[DFT-HSE06] Bi3NbO7 (space group C2221), (110) surface, ending in half a plane of O over Bi, Bi, half a plane of O and O, from the bulk band edges: E_vac − E_VBM = 5.53 eV
[DFT-r2SCAN] Cu2ScO4 (space group I41/a), (211) surface, ending in O over Cu: vacuum work function = 5.64 eV
[DFT-r2SCAN] Zr3AlN(010) surface (space group Cmcm), terminated by half a plane of Al over 2 Zr: azimuthally averaged tensile surface stress = 1.9 N/m
[r2SCAN+rVV10] CsSeCN(010) surface (space group Pnma), terminated by CsSeCN over CsSeCN: specific surface energy = 0.19 J m⁻²
[DFT-HSE06] ordered SnSe0.75S0.25(102) surface (space group Pm), terminated by Se over Se and 2 Sn, from the bulk band edges: E_vac − E_VBM = 5.09 eV
[r2SCAN with HSE06 band edges] SnS2 (space group Fd-3m), Sn monovacancy (V_Sn): transition level ε(+2/+4) measured from the VBM = 0.20 eV, transition level ε(+2/+4) measured down from the CBM = 1.87 eV, transition level ε(+1/+2) measured from the VBM = 1.05 eV, transition level ε(+1/+2) measured down from the CBM = 1.03 eV, transition level ε(0/+1) measured from the VBM = 1.08 eV, transition level ε(0/+1) measured down from the CBM = 0.99 eV
[DFT-HSE06] ScInS2 (space group R-3m), In monovacancy (V_In): transition level ε(-1/0) measured from the VBM = 0.00 eV, transition level ε(-1/0) measured down from the CBM = 0.83 eV
[DFT-r2SCAN] LaRhIn5(101) surface (space group P4/mmm), terminated by La over In: vacuum work function = 2.69 eV
[DFT-HSE06] zinc-blende GaAs (space group F-43m), vacancy-H pair (V_As–H_i) (remark: v_As–H_i(-2) can rearrange into a lower defect; v_As–H_i can rearrange into a lower defect; shallow levels aren't counted): minimum stable defect charge q = -2 e
[DFT-HSE06] CdSe (space group P63mc), Gd on Cd's site, site 2a at 0 0 0 (remark: 4f levels left out): transition level ε(0/+1) measured from the VBM = 1.54 eV, transition level ε(0/+1) measured down from the CBM = 0.02 eV
[DFT-r2SCAN] Pd3Bi2S2(211) surface (space group I2_13), terminated by S over PdBi, Pd, Pd and Pd: vacuum work function = 4.54 eV
[DD-RSH-CAM] SrY2O4 (space group Pnma), Y on Sr's site (remark: further charges may be stable): transition level ε(0/+1) measured from the VBM = 6.07 eV, transition level ε(0/+1) measured down from the CBM = 0.74 eV, transition level ε(-1/0) measured from the VBM = 6.34 eV, transition level ε(-1/0) measured down from the CBM = 0.47 eV
[r2SCAN with HSE06 band edges] Mg6Se5S (space group C2/m), Mg vacancy, site 8j at 0.24 0.34 0.75: transition level ε(-1/+2) measured from the VBM = 0.46 eV, transition level ε(-1/+2) measured down from the CBM = 2.31 eV, transition level ε(-2/-1) measured from the VBM = 0.65 eV, transition level ε(-2/-1) measured down from the CBM = 2.12 eV
[DFT-HSE06] MgCN2 (space group P6_3/mmc), Cu substituting for Mg (Cu_Mg): transition level ε(0/+1) measured from the VBM = 0.18 eV, transition level ε(0/+1) measured down from the CBM = 4.79 eV, transition level ε(-1/0) measured from the VBM = 2.24 eV, transition level ε(-1/0) measured down from the CBM = 2.73 eV
[DFT-r2SCAN] Y3Mg3RhCuZn (space group P-6), (11-20) surface, ending in 2 Mg over RhCuZn: vacuum work function = 3.47 eV
[r2SCAN+rVV10 with HSE06 band edges] BaLaAuTeSe2 (space group Cmcm), Te vacancy, in the growth that favours it most (remark: further charges may be stable): formation energy ΔE_f with the Fermi level at the center of the bandgap = 1.77 eV
[DFT-r2SCAN] C16 CuAl2, Al and Cu on each other's sites, charge: 0: site-exchange energy for two neighboring atoms = 1.19 eV
[DFT-HSE06] SrCuInS3 (space group P2_1/m), Sn substituting for In (Sn_In) (remark: further charges may be stable): transition level ε(-1/+1) measured from the VBM = 0.78 eV, transition level ε(-1/+1) measured down from the CBM = 0.88 eV
[r2SCAN+rVV10 with HSE06 band edges] ordered Hg0.25Cd0.75Te (space group I-42m), Hg-on-Cd antisite (Hg_Cd), 2b lattice site, (x, y, z) = (0, 0, 0.5), growth limit where this defect forms most easily: formation energy at the VBM for charge state +2 = 0.64 eV, formation energy at the VBM for charge state +1 = 0.40 eV, formation energy at the VBM for charge state 0 = 0.01 eV
[DFT-r2SCAN] Ag0.312Cu2.688PS4 (space group Pmn2_1), random alloy: mixing energy = 8.2 meV/atom, interaction parameter Ω = 0.234 eV per shared site, theoretical density = 4.30 g/cm3, volume expansion relative to Vegard's rule = 0.0 %
[DFT-r2SCAN] InGaZnO4 (space group P2/m), Ga on Zn's site next to Ga on Zn's site, an ordered alloy: E_b (> 0 is attractive) for (Ga_Zn-Ga_Zn)•• from Ga_Zn• + Ga_Zn• = -0.40 eV
[DFT-r2SCAN] monoclinic CuNb2O6 (space group P21/c), neutral Nb vacancy, site 4e at 0.27 0.16 0.65, Nb-rich: defect formation enthalpy ΔH_f = 12.82 eV
[r2SCAN with HSE06 band edges] La3GaO6 (space group Cmc2_1), O monovacancy (V_O), 8b lattice site, (x, y, z) = (0.16, 0.01, 0.27), growth limit where this defect forms most easily (remark: further charges may be stable): formation energy ΔE_f with the Fermi level at the center of the bandgap = 0.50 eV
[DFT-HSE06] argutite (GeO2), N-Si pair (N_O–Si_Ge) (remark: shallow levels aren't counted): minimum stable defect charge q = -1 e
[r2SCAN+rVV10 with HSE06 band edges] Ag2GeTeS2 (space group Imm2), Sb substituting for Ge (Sb_Ge): transition level ε(0/+1) measured from the VBM = 0.56 eV, transition level ε(0/+1) measured down from the CBM = 0.43 eV, transition level ε(-1/0) measured from the VBM = 0.83 eV, transition level ε(-1/0) measured down from the CBM = 0.16 eV
[DFT-HSE06] Tl2PbGeS4(010) surface (space group P2_1/c), terminated by Tl over S, 2 S (out of GeS2), Ge (out of GeS2), TlPb, S, S, TlPb, Tl, S, GeS2 and GeS2, from the bulk band edges: E_vac − E_VBM = 5.94 eV
[DFT-r2SCAN] MgAgAu4(110) surface (space group C2/m), terminated by Au over Ag and, on the other side, terminated by Au over Mg: mean surface excess energy per unit area = 1.04 J m⁻², mean direction-averaged surface stress (tensile positive) = 1.3 N/m
[DFT-r2SCAN] BaAl4S7(110) surface (space group Pmn2_1), terminated by S over Ba: specific surface energy = 0.65 J m⁻²
[r2SCAN with HSE06 band edges] Sr2YSbO6 (space group P21/c), Sr on Y's site, in the growth that favours it most: formation energy ΔE_f with the Fermi level at the center of the bandgap = -0.17 eV
[r2SCAN+rVV10] AgGaSiSe4 (space group I-4), self-trapped electron (remark: no self-trapped carrier was found): polaron binding energy = 0.00 eV
[DFT-HSE06] diamond cubic Si (space group Fd-3m), Zn on Si's site next to interstitial H (remark: shallow levels aren't counted): max. stable charge state = 0 e, minimum stable defect charge q = -1 e
[DFT-r2SCAN] orthorhombic Ni2Si, dilute Ge solute (remark: it replaces Si): E_sol at the solubility limit = 0.12 eV, misfit volume ΔV = 2.6 Å³ per solute atom